Computed values

crystal & space group & case & theory & result \\
\hline
HfSi$_6$C$_3$Ge$_4$ & Cm, #8 & - & PBEsol & density of electronic states g(E) within roughly 0.4 eV on either side of the Fermi level 0.229 states/eV per atom \\
lanthanum palladium platinum silicide La$_4$PdPt$_3$Si$_4$ & C2, #5 & - & mBEEF & density of electronic states g(E) within roughly 0.4 eV on either side of the Fermi level 0.607 states/eV per atom \\
intermetallic Nb$_6$W$_5$Ni & Immm, #71 & - & HISS & density of electronic states g(E) within roughly 0.4 eV on either side of the Fermi level 0.559 states/eV per atom \\
HfZrTaNbSn2 & Ama2 & - & rev-vdW-DF2 & density of electronic states g(E) within roughly 0.4 eV on either side of the Fermi level 0.596 states/eV per atom \\
VMo$_3$Se$_7$Te & P3m1, #156 & - & r²SCAN+D3(BJ) & density of electronic states g(E) within roughly 0.4 eV on either side of the Fermi level 0.161 states/eV per atom; spin polarization P close to the Fermi level -14.87 %; maximum spin magnetic moment on a single atom 1.058 Bohr magnetons \\
intermetallic VSn$_2$ & Fddd, #70 & - & HSE06 & density of electronic states g(E) within roughly 0.4 eV on either side of the Fermi level 0.489 states/eV per atom \\
HfMo3Se2Te6 & P3m1 & +1.2% uniaxial strain along [0001] & r²SCAN+rVV10 & density of electronic states g(E) within roughly 0.4 eV on either side of the Fermi level 0.210 states/eV per atom \\
zirconium niobium rhenium sulfide Zr$_2$NbReS$_8$ & Imm2, #44 & uniaxial ε_[001] = +1.5%, ε$_⊥$ = 0 & r²SCAN+D3(BJ) & density of electronic states g(E) within roughly 0.4 eV on either side of the Fermi level 0.294 states/eV per atom; E$_{strain}$ 2.303 meV atom⁻¹; uniaxial stress σ (positive in tension) 2.434 GPa \\